Task: estimate the DFT-r2SCAN result for Zn in bcc Mo (at the Σ7 (321)[-111] STGB) (on Mo sites, solute coverage 2.69 atoms/nm²).
Answer: shortest zinc-molybdenum distance 2.52 angstrom, Bader-analysis charge state of the zinc solute (negative = electrons gained) -0.38 e and change in grain boundary normal expansion with respect to the clean boundary -0.11 angstrom